Calculated properties

According to DFT (r2SCAN), a Zn atom (bonded to 4 O; 3.90 Å from the defect) at interstitial H (charge -1; as H on metal; nearest metals Ga at 1.7 Å, In at 1.8 Å, Zn at 2.7 Å, In at 3.2 Å and In at 3.3 Å) in amorphous In-Ga-Zn oxide (In:Ga:Zn = 3:1:1) (remark: not checked against measurements; a learned potential made the glass; usually not the lowest form at this charge; without the cell's charged background, about 0.2 eV higher per unit of positive charge; with the core hole its sign may differ) has an initial-state zinc 1s core-electron binding energy minus its mean value in the film without defects of 0.08 eV and a Zn 1s binding energy shift in the initial-state approximation, relative to the same atom without the defect of -0.06 eV.

According to DFT (r2SCAN), a Zn atom (neighbours O at 1.91, 1.92 and 1.94 Å; nearest metal Zn at 2.99 Å; 2.37 Å from the defect) at an O vacancy (charge +2; the missing O was bonded to 4 Zn; nearest metals Zn at 2.0 Å, Zn at 2.4 Å, Zn at 2.4 Å, Zn at 2.5 Å and Zn at 3.2 Å) in amorphous indium zinc oxide with an atomic In:Zn ratio of 1:5 (remark: not checked against measurements; a learned potential made the glass; includes a lasting rearrangement of the glass; without the cell's charged background, about 0.2 eV higher per unit of positive charge; with the core hole its sign may differ) has an initial-state zinc 1s core-electron binding energy minus its mean value in the film without defects of 0.95 eV and a Zn 1s binding energy shift in the initial-state approximation, relative to the same atom without the defect of 1.02 eV.

At the DFT (r2SCAN) level, a Zn atom (bonded to 4 O; 3.53 Å from the defect) at an O vacancy holding two H (charge 0; as two H on metals; the missing O was bonded to 2 In and 1 Ga; nearest metals In at 2.0 Å, Ga at 2.0 Å, In at 2.9 Å, Ga at 3.6 Å and Ga at 3.9 Å) in a-InGaZnO4 (remark: not checked against measurements; a learned potential made the glass; includes a lasting rearrangement of the glass; with the core hole its sign may differ) shows an initial-state zinc 1s core-electron binding energy minus its mean value in the film without defects of 0.09 eV and a Zn 1s binding energy shift in the initial-state approximation, relative to the same atom without the defect of 0.45 eV.

According to DFT (r2SCAN), a Zn atom (bonded to 5 O; 3.94 Å from the defect) at interstitial H (charge -1; as a hydroxyl; nearest metals Zn at 2.4 Å, Ga at 2.5 Å, Zn at 2.6 Å, Ga at 2.7 Å and Zn at 2.7 Å) in a-InGaZnO (In:Ga:Zn = 1:2:1) (remark: not checked against measurements; a learned potential made the glass; it may ionize in a larger cell; metals trap two of the electrons, and in HSE06 such forms are almost never as stable as charge +1; without the cell's charged background, about 0.2 eV higher per unit of positive charge; with the core hole its sign may differ) has an initial-state zinc 1s core-electron binding energy minus its mean value in the film without defects of -0.34 eV and a Zn 1s binding energy shift in the initial-state approximation, relative to the same atom without the defect of 0.01 eV.

According to DFT (r2SCAN), a Zn atom (bonded to 4 O; 3.69 Å from the defect) at interstitial H (charge -1; as a hydroxyl; nearest metals Ga at 2.4 Å, In at 2.7 Å, In at 2.8 Å, Zn at 3.0 Å and In at 3.0 Å) in amorphous In-Ga-Zn oxide (In:Ga:Zn = 1:1:2) (remark: not checked against measurements; a learned potential made the glass; it may ionize in a larger cell; metals trap two of the electrons, and in HSE06 such forms are almost never as stable as charge +1; includes a lasting rearrangement of the glass; without the cell's charged background, about 0.2 eV higher per unit of positive charge; with the core hole its sign may differ) has an initial-state zinc 1s core-electron binding energy minus its mean value in the film without defects of 0.01 eV and a Zn 1s binding energy shift in the initial-state approximation, relative to the same atom without the defect of 0.22 eV.

According to DFT (r2SCAN), a Zn atom (bonded to 4 O; 3.58 Å from the defect) at interstitial H (charge -1; as H on metal; nearest metals Ga at 1.6 Å, In at 2.2 Å, Zn at 3.2 Å, Zn at 3.3 Å and Zn at 3.3 Å) in a-InGaZnO (In:Ga:Zn = 3:1:2) (remark: not checked against measurements; a learned potential made the glass; usually not the lowest form at this charge; without the cell's charged background, about 0.2 eV higher per unit of positive charge; with the core hole its sign may differ) has an initial-state zinc 1s core-electron binding energy minus its mean value in the film without defects of 0.25 eV and a Zn 1s binding energy shift in the initial-state approximation, relative to the same atom without the defect of 0.04 eV.

According to DFT (r2SCAN), a Zn atom (bonded to 4 O; to 5 O without the defect; 2.67 Å from the defect) at an O vacancy (charge +2; the missing O was bonded to 1 In and 3 Zn; nearest metals Zn at 1.9 Å, In at 2.6 Å, Zn at 2.7 Å, Zn at 2.7 Å and Zn at 3.1 Å) in amorphous indium zinc oxide with an atomic In:Zn ratio of 1:3 (remark: not checked against measurements; a learned potential made the glass; without the cell's charged background, about 0.2 eV higher per unit of positive charge; with the core hole its sign may differ) has an initial-state zinc 1s core-electron binding energy minus its mean value in the film without defects of 0.48 eV and a Zn 1s binding energy shift in the initial-state approximation, relative to the same atom without the defect of 0.55 eV.

According to DFT (r2SCAN), a Zn atom (bonded to 4 O; 3.64 Å from the defect) at an O vacancy holding one H (charge -1; as H on metal; the missing O was bonded to 2 In and 2 Zn; nearest metals In at 1.6 Å, In at 1.9 Å, In at 2.5 Å, Zn at 2.5 Å and Zn at 2.8 Å) in a-InGaZnO (In:Ga:Zn = 5:1:6) (remark: not checked against measurements; a learned potential made the glass; it may ionize in a larger cell; metals trap two of the electrons, and in HSE06 such forms are almost never as stable as charge +1; includes a lasting rearrangement of the glass; without the cell's charged background, about 0.2 eV higher per unit of positive charge; with the core hole its sign may differ) has an initial-state zinc 1s core-electron binding energy minus its mean value in the film without defects of 0.13 eV and a Zn 1s binding energy shift in the initial-state approximation, relative to the same atom without the defect of 0.13 eV.

At the DFT (r2SCAN) level, a Zn atom (bonded to 4 O; 2.42 Å from the defect) at interstitial H (charge +1; as a hydroxyl; nearest metals Zn at 2.4 Å, In at 2.7 Å, In at 2.9 Å, In at 2.9 Å and In at 2.9 Å) in amorphous In-Ga-Zn oxide (In:Ga:Zn = 5:1:3) (remark: not checked against measurements; a learned potential made the glass; includes a lasting rearrangement of the glass; without the cell's charged background, about 0.2 eV higher per unit of positive charge; with the core hole its sign may differ) shows an initial-state zinc 1s core-electron binding energy minus its mean value in the film without defects of -0.37 eV and a Zn 1s binding energy shift in the initial-state approximation, relative to the same atom without the defect of -0.30 eV.

According to DFT (r2SCAN), a Zn atom (bonded to 4 O; 2.72 Å from the defect) at an O vacancy holding one H (charge -1; as H on metal; the missing O was bonded to 3 In; nearest metals In at 1.4 Å, In at 2.1 Å, In at 2.3 Å, Zn at 2.9 Å and Zn at 3.3 Å) in a-InGaZnO (In:Ga:Zn = 4:2:3) (remark: not checked against measurements; a learned potential made the glass; it may ionize in a larger cell; metals trap two of the electrons, and in HSE06 such forms are almost never as stable as charge +1; without the cell's charged background, about 0.2 eV higher per unit of positive charge; with the core hole its sign may differ) has an initial-state zinc 1s core-electron binding energy minus its mean value in the film without defects of 0.02 eV and a Zn 1s binding energy shift in the initial-state approximation, relative to the same atom without the defect of 0.13 eV.

According to DFT (r2SCAN), a Zn atom (with a share of the trapped electrons; neighbours O at 1.98, 2.00 and 2.09 Å; nearest metal In at 2.58 Å; 1.82 Å from the defect) at an O vacancy (charge 0; the missing O was bonded to 3 In and 1 Zn; nearest metals In at 1.7 Å, Zn at 1.8 Å, In at 2.2 Å, In at 3.0 Å and In at 3.3 Å) in amorphous indium zinc oxide with an atomic In:Zn ratio of 2:1 (remark: not checked against measurements; a learned potential made the glass; it may ionize in a larger cell; with the core hole its sign may differ) has an initial-state zinc 1s core-electron binding energy minus its mean value in the film without defects of 0.92 eV and a Zn 1s binding energy shift in the initial-state approximation, relative to the same atom without the defect of 0.75 eV.

According to DFT (r2SCAN), a Zn atom (bonded to 4 O; 3.99 Å from the defect) at interstitial H (charge +1; as a hydroxyl; nearest metals In at 2.7 Å, In at 2.8 Å, In at 2.9 Å, In at 2.9 Å and In at 3.0 Å) in amorphous In-Ga-Zn oxide (In:Ga:Zn = 2:3:1) (remark: not checked against measurements; a learned potential made the glass; without the cell's charged background, about 0.2 eV higher per unit of positive charge; with the core hole its sign may differ) has an initial-state zinc 1s core-electron binding energy minus its mean value in the film without defects of 0.35 eV and a Zn 1s binding energy shift in the initial-state approximation, relative to the same atom without the defect of 0.07 eV.

According to DFT (r2SCAN), a Zn atom (bonded to 4 O; 3.14 Å from the defect) at an O vacancy (charge 0; the missing O was bonded to 2 Ga and 1 Zn; nearest metals Ga at 1.3 Å, Ga at 1.7 Å, Zn at 2.3 Å, Ga at 3.1 Å and Zn at 3.1 Å) in a-InGaZnO (In:Ga:Zn = 1:3:6) (remark: not checked against measurements; a learned potential made the glass; with the core hole its sign may differ) has an initial-state zinc 1s core-electron binding energy minus its mean value in the film without defects of 0.02 eV and a Zn 1s binding energy shift in the initial-state approximation, relative to the same atom without the defect of -0.02 eV.

At the DFT (r2SCAN) level, a Zn atom (bonded to 4 O; 4.00 Å from the defect) at interstitial H (charge -1; as H on metal; nearest metals In at 1.7 Å, Ga at 2.6 Å, Zn at 2.7 Å, Ga at 2.8 Å and Zn at 3.1 Å) in a-InGaZnO (In:Ga:Zn = 2:1:3) (remark: not checked against measurements; a learned potential made the glass; usually not the lowest form at this charge; includes a lasting rearrangement of the glass; without the cell's charged background, about 0.2 eV higher per unit of positive charge; with the core hole its sign may differ) shows an initial-state zinc 1s core-electron binding energy minus its mean value in the film without defects of -0.02 eV and a Zn 1s binding energy shift in the initial-state approximation, relative to the same atom without the defect of 0.06 eV.

At the DFT (r2SCAN) level, a Zn atom (bonded to 5 O; 4.00 Å from the defect) at an O vacancy (charge 0; the missing O was bonded to 3 In and 1 Ga; nearest metals Ga at 1.4 Å, In at 1.8 Å, In at 2.3 Å, In at 2.9 Å and Ga at 3.7 Å) in a-InGaZnO (In:Ga:Zn = 3:2:1) (remark: not checked against measurements; a learned potential made the glass; the structure isn't a minimum in HSE06; with the core hole its sign may differ) shows an initial-state zinc 1s core-electron binding energy minus its mean value in the film without defects of -0.05 eV and a Zn 1s binding energy shift in the initial-state approximation, relative to the same atom without the defect of 0.02 eV.

At the DFT (r2SCAN) level, a Zn atom (bonded to 4 O; 3.01 Å from the defect) at interstitial H (charge +1; as a hydroxyl; nearest metals Zn at 2.6 Å, In at 2.6 Å, In at 2.6 Å, Zn at 3.0 Å and Ga at 3.0 Å) in a-InGaZnO (In:Ga:Zn = 2:1:1) (remark: not checked against measurements; a learned potential made the glass; without the cell's charged background, about 0.2 eV higher per unit of positive charge; with the core hole its sign may differ) shows an initial-state zinc 1s core-electron binding energy minus its mean value in the film without defects of 0.27 eV and a Zn 1s binding energy shift in the initial-state approximation, relative to the same atom without the defect of 0.06 eV.